Simulation summary

Formula  Case  Method  Remark  Length of the Ru-O bond to the dissociating ligand before dissociation [angstrom]  Length of the Ru-N bond to the dissociating ligand before dissociation [angstrom]  sum of Wiberg-Mayer bond orders to the leaving ligand  Bader charge of the leaving ligand in the reactant [e]  Vertical bond dissociation energy, electronic energy only [kJ/mol]
gas-phase reaction Ru(dmae)2 → Ru(dmae) + dmae  dmae: 2-dimethylaminoethoxo  PBE0-D3(BJ)  a ground state's spin is unsure  1.970  2.128  0.98  -0.52  540